Calculated properties

r²SCAN run on IrAsTe (P213) finished: nearest neighbours (Ir–As) = 2.52 Å, nearest neighbours (As–Te) = 2.62 Å